DFT results

Si vacancy close to the SiO$_{2}$/strained Si$_{0.75}$Ge$_{0.25}$(110) interface (in-plane lattice constant of Si), Si$_{0.75}$Ge$_{0.25}$ side of interface 2, d = 2.6 Å, NN = 2 Ge + 2 Si; TASK (remark: one site in one model; includes a wider rearrangement of the stack; the same calculation in HSE06 missed its lab check); transition level above valence band of Si0.75Ge0.25 (0/-1) 0.20 eV